Simulation summary

Crystal & Space group & System & Method & Calculated smallest direct gap [eV] & measured \\
\hline
cubic BaF$_2$ (110) & - & 4.3-Å-thick slab & HISS+SOC & 8.443 & bulk BaF2 (fluorite, Fm-3m): smallest direct gap 11.0 eV (single crystal, Γ15-Γ1 interband transition, above exciton peak, reflection spectra) \\
Al$_2$Te$_3$ & #9 & - & HSE06 & 2.313 & Al2Te3 (hexagonal, P63mc): band gap 2.3 eV \\
Cu$_2$O$_4$ScY & #164 & - & HSE06 & 3.848 & - \\
hashemite (BaCrO$_4$) & - & (100) surface, 13.5-Å-thick slab & PBEsol & 2.519 & bulk BaCrO4 (Pnma): band gap 2.6 eV \\